When ZnGa2Se2S2 (C2, monoclinic) (at T = 300 K) is calculated with r2SCAN meta-GGA, the size of cubic forces relative to harmonic forces in per cent for classical thermal motion is 17, the percentage contribution of four-phonon processes to the scattering of heat-carrying phonons is 7 and the off-diagonal contribution to lattice thermal conductivity in percent is 1.
When MnInGaS4 (R3m, rhombohedral) (at T = 600 K) is calculated with r2SCAN+rVV10, the size of cubic forces relative to harmonic forces in per cent for classical thermal motion is 30, the percentage contribution of four-phonon processes to the scattering of heat-carrying phonons is 20 and the off-diagonal contribution to lattice thermal conductivity in percent is 7.
We ran r2SCAN meta-GGA on Sr2GdBiO6 (P2_1/c, monoclinic) (at T = 600 K) and found that its size of cubic forces relative to harmonic forces in per cent for classical thermal motion is 23, its percentage contribution of four-phonon processes to the scattering of heat-carrying phonons is 19 and its off-diagonal contribution to lattice thermal conductivity in percent is 31.
We ran r2SCAN meta-GGA on delafossite LaCuO2 (R-3m, rhombohedral) (at T = 300 K) and found that its size of cubic forces relative to harmonic forces in per cent for classical thermal motion is 20, its percentage contribution of four-phonon processes to the scattering of heat-carrying phonons is 20 and its off-diagonal contribution to lattice thermal conductivity in percent is 1.
When MgCoF4 (I41md) (at 600 K) is calculated with r2SCAN+U, the size of cubic forces relative to harmonic forces in per cent for classical thermal motion is 29, the percentage contribution of four-phonon processes to the scattering of heat-carrying phonons is 15 and the off-diagonal contribution to lattice thermal conductivity in percent is 17.
We ran r2SCAN+U on Cu2CoSiO5 (C2/m) (at 300 K) and found that its size of cubic forces relative to harmonic forces in per cent for classical thermal motion is 16, its percentage contribution of four-phonon processes to the scattering of heat-carrying phonons is 15 and its off-diagonal contribution to lattice thermal conductivity in percent is 12.
We ran r2SCAN meta-GGA on diopside (CaMgSi2O6) (C2/c, monoclinic) (at T = 600 K) and found that its size of cubic forces relative to harmonic forces in per cent for classical thermal motion is 19, its percentage contribution of four-phonon processes to the scattering of heat-carrying phonons is 15 and its off-diagonal contribution to lattice thermal conductivity in percent is 21.
When AgAl5Te8 (P-42m) (at 300 K) is calculated with r2SCAN+rVV10, the size of cubic forces relative to harmonic forces in per cent for classical thermal motion is 19, the percentage contribution of four-phonon processes to the scattering of heat-carrying phonons is 14 and the off-diagonal contribution to lattice thermal conductivity in percent is 4.